{"formula": "La-substituted wurtzite AlN (8.33% cation-site substitution)", "case": "(0001)-oriented film at -1% biaxial strain, single Al44La4N48 special quasirandom structure, lowest unconstrained polarization-switching path found for 48 formula units", "xc": "r²SCAN", "remark": "not checked against measurements", "energy barrier to polarisation reversal, ΔE_b [meV per formula unit]": 49.4}
{"formula": "magnesium-doped Hf0.5Zr0.5O2 in the polar Pca2_1 phase, Mg on 3.12% of cation sites with compensating V_O on 1.56% of O sites", "case": "film orientation (001), biaxial strain -2%, one Zr16Hf15MgO63 SQS, switching path: uniform, via tetragonal", "xc": "r2SCAN+rVV10", "remark": "not checked against measurements", "energy barrier to polarisation reversal, ΔE_b [meV per formula unit]": 51.4, "ΔE between final and initial polarization states, E_final − E_initial, with dopants kept on their original sites [meV per formula unit]": 12.8, "c-axis spontaneous polarization, half the polarization change on switching [μC cm⁻²]": 55.5}
{"formula": "polar orthorhombic (Pca21) ZrO2 with Mg on 3.12% of the cation sites and compensating vacancies on 1.56% of the O sites", "case": "(001) film at 0% biaxial strain, one quasi-random Zr31MgO63 cell, uniform polarization reversal through the tetragonal structure", "xc": "HSE06 on r2SCAN+rVV10 geometries", "remark": "not checked against measurements", "energy barrier to polarisation reversal, ΔE_b [meV per formula unit]": 32.2}
{"formula": "La-substituted wurtzite Al0.67Sc0.33N (4.17% cation-site substitution)", "case": "unstressed, one Al30Sc16La2N48 SQS, uniform polarity inversion across the flat-layer hexagonal state", "xc": "GGA-PBEsol", "remark": "not checked against measurements", "energy barrier to polarisation reversal, ΔE_b [meV per formula unit]": 93.8, "ΔE between final and initial polarization states, E_final − E_initial, with dopants kept on their original sites [meV per formula unit]": 6.5, "c-axis spontaneous polarization, half the polarization change on switching [μC cm⁻²]": 105.4}
{"formula": "polar orthorhombic ZrO2 (space group Pca2_1) with 3.12% of the cations replaced by Sc and 3.12% by Ta", "case": "stress-free, one Zr30ScTaO64 SQS, most favourable unconstrained ferroelectric reversal path identified in a cell of 32 f.u.", "xc": "GGA-PBEsol", "remark": "not checked against measurements", "energy barrier to polarisation reversal, ΔE_b [meV per formula unit]": 38.2}
{"formula": "Y-substituted wurtzite Al0.83Sc0.17N (4.17% cation-site substitution)", "case": "unstressed, one Al38Sc8Y2N48 SQS, uniform polarity inversion across the flat-layer hexagonal state", "xc": "LDA", "remark": "not checked against measurements", "energy barrier to polarisation reversal, ΔE_b [meV per formula unit]": 118.1, "ΔE between final and initial polarization states, E_final − E_initial, with dopants kept on their original sites [meV per formula unit]": 0.9}
{"formula": "scandium-doped HfO2 in the polar Pca2_1 phase, Sc on 6.25% of cation sites with compensating V_O on 1.56% of O sites", "case": "(001)-oriented film at -3% biaxial strain, single Hf30Sc2O63 special quasirandom structure, lowest unconstrained polarization-switching path found for 32 formula units", "xc": "HSE06 on r2SCAN+rVV10 geometries", "remark": "not checked against measurements; the path passes a structure below both polar states", "energy barrier to polarisation reversal, ΔE_b [meV per formula unit]": 27.4}
{"formula": "beryllium-doped ZrO2 in the polar Pca2_1 phase, Be on 3.12% of cation sites with compensating V_O on 1.56% of O sites", "case": "stress-free, one Zr31BeO63 SQS, most favourable unconstrained ferroelectric reversal path identified in a cell of 32 f.u.", "xc": "GGA-PBEsol", "remark": "not checked against measurements", "energy barrier to polarisation reversal, ΔE_b [meV per formula unit]": 19.3}
{"formula": "ZrO2, polar orthorhombic phase (Pca21)", "case": "(111) orientation, -1% biaxial strain, uniform P reversal, SA pathway (O across the cation planes) via Pbcm", "xc": "r2SCAN+rVV10", "remark": "not checked against measurements", "energy barrier to polarisation reversal, ΔE_b [meV per formula unit]": 123.8, "c-axis spontaneous polarization, half the polarization change on switching [μC cm⁻²]": 65.2, "out-of-plane P_s [μC cm⁻²]": 38.5}
{"formula": "polar orthorhombic (Pca21) ZrO2 with Sr on 3.12% of the cation sites and compensating vacancies on 1.56% of the O sites", "case": "(001) film at -1% biaxial strain, one quasi-random Zr31SrO63 cell, uniform polarization reversal with oxygen crossing the cation planes, through Pbcm", "xc": "GGA-PBEsol", "remark": "not checked against measurements", "energy barrier to polarisation reversal, ΔE_b [meV per formula unit]": 132.9, "ΔE between final and initial polarization states, E_final − E_initial, with dopants kept on their original sites [meV per formula unit]": -0.1, "c-axis spontaneous polarization, half the polarization change on switching [μC cm⁻²]": 63.8}
{"formula": "B4 Al0.83Sc0.17N with 2.08% cation deficiency and 2.08% nitrogen deficiency in the form of charge-compensating vacancies", "case": "unstressed, one Al39Sc8N47 SQS, uniform polarity inversion across the flat-layer hexagonal state", "xc": "LDA", "remark": "not checked against measurements", "energy barrier to polarisation reversal, ΔE_b [meV per formula unit]": 82.2, "ΔE between final and initial polarization states, E_final − E_initial, with dopants kept on their original sites [meV per formula unit]": 2.3}
{"formula": "Pca21-phase ZrO2 doped with 3.12% Gd and 3.12% Sc (cation-site basis) and containing 1.56% compensating O vacancies (O-site basis)", "case": "stress-free, one Zr30GdScO63 SQS, most favourable unconstrained ferroelectric reversal path identified in a cell of 32 f.u.", "xc": "LDA", "remark": "not checked against measurements", "energy barrier to polarisation reversal, ΔE_b [meV per formula unit]": 22.7}
{"formula": "La-substituted wurtzite GaN (8.33% cation-site substitution)", "case": "(0001) thin film, in-plane biaxial strain +1%, one Ga44La4N48 quasirandom supercell, homogeneous ferroelectric switching along the path through the planar h-BN-like configuration", "xc": "r2SCAN+rVV10", "remark": "not checked against measurements", "energy barrier to polarisation reversal, ΔE_b [meV per formula unit]": 470.7, "ΔE between final and initial polarization states, E_final − E_initial, with dopants kept on their original sites [meV per formula unit]": 1.3, "c-axis spontaneous polarization, half the polarization change on switching [μC cm⁻²]": 122.5}
{"formula": "Li-In co-doped wurtzite ZnO with 8.33% Li and 8.33% In on the cation sites", "case": "stress-free, one Zn40Li4In4O48 SQS, most favourable unconstrained ferroelectric reversal path identified in a cell of 48 f.u.", "xc": "GGA-PBEsol", "remark": "not checked against measurements", "energy barrier to polarisation reversal, ΔE_b [meV per formula unit]": 46.7}
{"formula": "Ga-substituted wurtzite Al0.67Sc0.33N (8.33% cation-site substitution)", "case": "(0001) thin film, in-plane biaxial strain -1%, one Al28Sc16Ga4N48 quasirandom supercell, homogeneous ferroelectric switching along the path through the planar h-BN-like configuration", "xc": "r²SCAN", "remark": "not checked against measurements", "energy barrier to polarisation reversal, ΔE_b [meV per formula unit]": 324.6, "ΔE between final and initial polarization states, E_final − E_initial, with dopants kept on their original sites [meV per formula unit]": 1.7}
{"formula": "polar orthorhombic Hf0.5Zr0.5O2 (space group Pca2_1) with 3.12% of the cations replaced by Gd and 3.12% by Ta", "case": "fully relaxed at zero stress, one Hf15Zr15GdTaO64 special quasirandom structure, uniform switching path that exchanges the polar and spacer layers", "xc": "HSE06 on r2SCAN+rVV10 geometries", "remark": "not checked against measurements; may be too low, as this method's own top may lie elsewhere; another path to the same state is lower", "energy barrier to polarisation reversal, ΔE_b [meV per formula unit]": 41.7}
{"formula": "wurtzite GaN with In on 50% of the cation sites", "case": "stress-free, one quasi-random Ga24In24N48 cell, uniform polarization reversal through the layered hexagonal structure", "xc": "GGA-PBEsol", "remark": "not checked against measurements", "energy barrier to polarisation reversal, ΔE_b [meV per formula unit]": 364.4, "ΔE between final and initial polarization states, E_final − E_initial, with dopants kept on their original sites [meV per formula unit]": 0.6, "c-axis spontaneous polarization, half the polarization change on switching [μC cm⁻²]": 118.9}
{"formula": "Ti-substituted Pca2₁ HfO2, 6.25% of cation sites", "case": "film orientation (111), biaxial strain 0%, one Hf30Ti2O64 SQS, switching path: uniform, via tetragonal", "xc": "LDA", "remark": "not checked against measurements; the tetragonal structure is distorted", "energy barrier to polarisation reversal, ΔE_b [meV per formula unit]": 79.7, "ΔE between final and initial polarization states, E_final − E_initial, with dopants kept on their original sites [meV per formula unit]": 1.9, "c-axis spontaneous polarization, half the polarization change on switching [μC cm⁻²]": 57.6}
{"formula": "wurtzite Al0.67Sc0.33N with 4.17% Mg on the cation sublattice and 4.17% O on the anion sublattice", "case": "stress-free, one Al30Sc16Mg2N46O2 SQS, most favourable unconstrained ferroelectric reversal path identified in a cell of 48 f.u.", "xc": "LDA", "remark": "not checked against measurements", "energy barrier to polarisation reversal, ΔE_b [meV per formula unit]": 24.0}
{"formula": "Ti-substituted Pca2₁ Hf0.5Zr0.5O2, 6.25% of cation sites", "case": "unstressed, one Hf15Zr15Ti2O64 SQS, uniform polarization inversion, polar → tetragonal → reversed polar", "xc": "r²SCAN", "remark": "not checked against measurements", "energy barrier to polarisation reversal, ΔE_b [meV per formula unit]": 56.6, "ΔE between final and initial polarization states, E_final − E_initial, with dopants kept on their original sites [meV per formula unit]": 2.6, "c-axis spontaneous polarization, half the polarization change on switching [μC cm⁻²]": 50.7}
{"formula": "Pca2_1 Hf0.5Zr0.5O2:Sn with 6.25% Sn on the cation sublattice and 1.56% uncompensated O vacancies on the O sublattice", "case": "fully relaxed at zero stress, one Hf15Zr15Sn2O63 special quasirandom structure, uniform switching path that exchanges the polar and spacer layers", "xc": "r2SCAN+rVV10", "remark": "not checked against measurements; another path to the same state is lower", "energy barrier to polarisation reversal, ΔE_b [meV per formula unit]": 84.1}
{"formula": "wurtzite AlN with Zn on 8.33% of the cation sites and V on 4.17% of the cation sites", "case": "stress-free, one quasi-random Al42Zn4V2N48 cell, uniform polarization reversal through the layered hexagonal structure", "xc": "r²SCAN", "remark": "not checked against measurements", "energy barrier to polarisation reversal, ΔE_b [meV per formula unit]": 224.9, "ΔE between final and initial polarization states, E_final − E_initial, with dopants kept on their original sites [meV per formula unit]": 4.1, "c-axis spontaneous polarization, half the polarization change on switching [μC cm⁻²]": 133.5}
{"formula": "polar orthorhombic (Pca21) Hf0.5Zr0.5O2 with Ce on 6.25% of the cation sites", "case": "(001) film at +1% biaxial strain, one quasi-random Hf15Zr15Ce2O64 cell, uniform polarization reversal through the tetragonal structure", "xc": "r²SCAN", "remark": "not checked against measurements; the tetragonal structure is no minimum here, so the path may pass by others", "energy barrier to polarisation reversal, ΔE_b [meV per formula unit]": 53.4, "ΔE between final and initial polarization states, E_final − E_initial, with dopants kept on their original sites [meV per formula unit]": 2.9, "c-axis spontaneous polarization, half the polarization change on switching [μC cm⁻²]": 45.4}
{"formula": "Pca21-phase ZrO2 doped with 3.12% Al and 3.12% Ga (cation-site basis) and containing 1.56% compensating O vacancies (O-site basis)", "case": "stress-free, one Zr30AlGaO63 SQS, most favourable unconstrained ferroelectric reversal path identified in a cell of 32 f.u.", "xc": "r2SCAN+rVV10", "remark": "not checked against measurements", "energy barrier to polarisation reversal, ΔE_b [meV per formula unit]": 24.8}